Calculated properties

With DFT (r2SCAN), we obtain for SrAl2Si2 in P6_3/mmc, No. 194 an average Bader volume per Sr atom of 20.1 Å³, an average Bader volume per Al atom of 8.8 Å³ and an average Bader volume per Si atom of 37.7 Å³.
Calculations on CsPdHCl6 in P-1, No. 2 with r2SCAN+rVV10 yield a splitting of the top two valence bands of 0.04 eV.
Calculations on La2PtSi3 in Fmmm with DFT (r2SCAN) yield a Fermi-level density of states of 0.62 per eV per atom.
Calculations on NbWMo2 in Fm-3m, No. 225 with DFT (r2SCAN) yield a nearest-neighbour bond length d(Nb–Mo) of 2.76 Å and a nearest-neighbour bond length d(W–Mo) of 2.76 Å.